formula  theory  remark  minimum adsorbate–surface Al–Ir distance [Å]  shortest Al-Al bond length at the adsorbate/surface interface [Å]  minimum adsorbate–surface H–Ir distance [Å]  aluminum–fluorine bond length in the adsorbate [Å]
AlH2F adsorbed on the Al/Ir termination of IrAl(110)  rev-vdW-DF2  a bond is so stretched that an adsorbate may be little more than its pieces  2.42  2.80  1.65  1.65